Calculated properties

A Zn atom (bonded to 4 O; 3.66 Å from the defect) at interstitial H (charge +1; as a hydroxyl; nearest metals Ga at 2.3 Å, Zn at 2.4 Å, Zn at 2.5 Å, Ga at 2.6 Å and Zn at 3.2 Å) in InGaZnO4 (amorphous, quench rate = 3 K/ps) was studied in HSE06 on r2SCAN geometries (remark: such values missed their lab check; a learned potential made the glass), where its QCC C_Q for Zn-67 equals -17.5 MHz. the gas-phase reaction GaH2Et → GaH + C2H6 was studied in ωB97M-V//PBE0-D3(BJ) (remark: not checked against measurements), where its reaction enthalpy at 298 K equals 37.4 kJ/mol, its ΔG_rxn at 298 K and 1 bar equals 3 kJ/mol, its ΔG_rxn at 500 K and 1 bar equals -20 kJ/mol and its ΔG_rxn at 700 K and 1 bar equals -42 kJ/mol. Within HSE06//r2SCAN+rVV10, the reaction OH(surface) + HBr(g) → Br(surface) + H2O(g) on amorphous HfO2 with 6.7 OH per nm², after replacing 1.7 OH per nm² by Br (1.20 nm² cell) (remark: not checked against measurements; a rebuilt layer, which a real surface needn't reach; one patch of a glass that a learned potential made) is found to have an average reaction energy from zero to this coverage of -0.59 eV and an average ΔE of reaction over the coverage range from 0.8 per nm² to the present coverage of -0.42 eV. The band of the Si-O stretch of O bonded to Hf and Si (mixed with the Hf-O stretch of O bonded to Hf and Si; one mode per cell) at the reacting site before the step Hf-O-H* + SiH3(NiPr2) → Hf-O-SiH3* + HNiPr2 (earlier: HfCl4 binds at O-H and loses Cl as HCl, then H2O replaces the grafted group's Cl with OH, releasing HCl (three times)) on hydroxylated α-cristobalite SiO2(101) (single silanols, 4.9 OH/nm²) (slab model with a cell area of 1.6 nm²) was studied in rev-vdW-DF2 (remark: such values missed their lab check in r2SCAN+rVV10), where its band position (harmonic approximation) equals 1019 cm^-1.